DFT results

Formula & Space group & Case & Functional & Remark & Result \\
\hline
Cr$_2$SnO$_6$ & P4$_2$/mnm & - & r2SCAN+U & - & average volume per atom 10.3 Å3/atom \\
C1b MgAgAs & - & (210)-oriented surface & DFT-r2SCAN & perhaps lowered by a distortion & surface energy γ 0.54 J/m2 \\